Calculated properties

With HSE06+D3(BJ), we obtain for NaSnN [P63mc] a computed band gap of 1.86 eV.